First-principles data

## ZnCu$_{2}$O$_{3}$ [#164]
DFT (PBEsol) results
calculated band-gap energy: 0.00 eV

## ScHfTaO6 [P-31c], -0.75% biaxial strain in the (0001) plane
r2SCAN meta-GGA results
calculated band-gap energy: 4.04 eV

## Ti2NbSiGe5 [C2], at 2 GPa
HSE06 hybrid DFT results
calculated band-gap energy: 0.00 eV

## Sr3Al3Ge2TaO14 [P321]
HSE06 hybrid DFT results
calculated band-gap energy: 5.91 eV

## Cu$_{3}$Se$_{2}$ [#155], under 12 GPa pressure
HSE06 hybrid DFT results
calculated band-gap energy: 0.00 eV

## TaNbPb$_{2}$O$_{6}$ [#123], under 8 GPa pressure
rSCAN results
calculated band-gap energy: 0.00 eV

## PtRhCr$_{2}$ [#65]
DFT (PBEsol) results
remark: not the ground state; doubtful
calculated band-gap energy: 0.00 eV

## LiSbF6 [Fm-3m]
HSE06 hybrid DFT results
calculated band-gap energy: 6.90 eV

## La2Si2O7 [C2/m], at 10 GPa
DFT-LDA results
calculated band-gap energy: 4.47 eV

## PbGa$_{2}$PtSr [#107], under 10 GPa pressure
HSE06 hybrid DFT results
calculated band-gap energy: 0.00 eV

## InCuAg$_{2}$ [#156], under 8 GPa pressure
r2SCAN meta-GGA results
calculated band-gap energy: 0.00 eV

## Zn$_{4}$CaSr$_{3}$O$_{8}$ [#6]
vdW-DF2 results
calculated band-gap energy: 2.45 eV

## AlCu$_{2}$Ti [#225], +2.4% (111) biaxial strain, out-of-plane dimension fixed
r2SCAN meta-GGA results
calculated band-gap energy: 0.00 eV

## C$_{8}$H$_{6}$N$_{2}$O$_{2}$S$_{4}$ [#2], under 6 GPa pressure
HSE06+D3 results
calculated band-gap energy: 1.30 eV

## ordered GaTe$_{0.25}$Se$_{0.75}$ [#8]
HSE06+D3(BJ) results
calculated band-gap energy: 1.54 eV

## AlIn$_{2}$PAs$_{2}$ [#156]
HSE12s results
calculated band-gap energy: 1.24 eV

## BeCd3Se2Te2 [Pmm2], on the lattice of BeHg3Se2Te2
AM05 results
calculated band-gap energy: 0.67 eV

## ZrSrSeO$_{6}$ [#149], same cell size and shape as SrZrTeO$_{6}$
HSE06 hybrid DFT results
calculated band-gap energy: 3.54 eV

## NbTa$_{3}$Y$_{4}$O$_{16}$ [#5], same cell size and shape as Sc$_{4}$Ta$_{3}$NbO$_{16}$
Hartree-Fock results
calculated band-gap energy: 13.40 eV

## Nb$_{6}$C$_{3}$N [#146]
MS2 results
calculated band-gap energy: 0.00 eV

## SrBaCs$_{2}$Te$_{2}$F$_{2}$ [#99], under 6 GPa pressure
GW (G0W0@HSE06) results
calculated band-gap energy: 2.58 eV

## Fe2ZnSn4 [R-3m]
HSE06 hybrid DFT results
remark: not the ground state
calculated band-gap energy: 0.00 eV

## WTiS$_{3}$Se [#156]
DFT (PBEsol) results
calculated band-gap energy: 0.00 eV

## BiIn$_{2}$Se [#227]
HSE06 hybrid DFT results
calculated band-gap energy: 0.00 eV